- orthorhombic PtSi in Pnma, (010) surface, 5.4 Å film: DFT (r2SCAN) (remark: doubtful: it includes the strain energy of another functional's geometry) surface energy 1.6 J/m2
- AlB2N2P in Cm, neutral P-site vacancy, 36-atom cell: SCAN (remark: doubtful) net spin moment of the cell 0.333 μB, largest spin moment on one atom 0.050 μB
- In2SeS in C2/m, sheet, 1 layer: MACE-MPA-0 (machine-learned potential) (remark: doubtful: it includes the strain energy of another functional's geometry) formation energy -0.5 eV/atom
- SrGe2 in P-3m1: WC (remark: doubtful: it includes the strain energy of another functional's geometry) formation energy -0.5 eV/atom
- Pt2S3Te in P3m1, Cl incorporated on the S sublattice (site 2 of 3), 1 in 12: MS2 (remark: doubtful: it includes the strain energy of another functional's geometry) substitution energy 0.0 eV
- NiCo2Fe3 in Cmmm: DFT (PBE) density of states within about 0.4 eV of the Fermi level 0.951 states/eV per atom, spin polarisation near the Fermi level -67.32 %, largest spin moment on one atom 2.739 μB
- Mn9Ag2IrN3 in P-3m1: DFT (LDA) density of states within about 0.4 eV of the Fermi level 0.991 states/eV per atom, spin polarisation near the Fermi level 14.94 %, largest spin moment on one atom 2.977 μB
- α-Rh2As, Sb incorporated on the As sublattice, 12.5% Sb: WC density of states within about 0.4 eV of the Fermi level 0.423 states/eV per atom
- NbZrCN in P4/mmm, neutral C interstitial, 32-atom cell, from the pure elements: optB88-vdW (remark: doubtful: it includes the strain energy of another functional's geometry) formation energy 4.5 eV
- Zn2SSe in R3m, neutral S-site vacancy, 28-atom cell, from the pure elements: DFT (PBE) (remark: doubtful: it includes the strain energy of another functional's geometry) formation energy 3.3 eV
- K4Mg3NiF12 in Im-3m: r²SCAN0 (remark: doubtful: it includes the strain energy of another functional's geometry) energy of mixing from KNiF3 and KMgF3 in the Pm-3m structure -1.858 meV/atom
- GaCrS2Br2 in Pmm2, nanosheet, 1 layer: rev-vdW-DF2 electron affinity 5.6 eV
- PbSiC2 in R3m, Sb substituting for Pb, under -1% of biaxial strain in the (0001) plane (on the ordered crystal's own axes), 1 in 7: DFT (r2SCAN) (remark: doubtful: it includes the strain energy of another functional's geometry) substitution energy -0.5 eV
- GaS, nanosheet: RPBE electron affinity 3.6 eV
- Sn3Ge in C2/c, (001) facet, 7.9 Å film: WC work function 4.1 eV
- TiHfO4, thin film exposing the (001) face, about 7 Å thick (on the ordered crystal's own axes), with Te for the outermost O: optB86b-vdW+U electron affinity 4.5 eV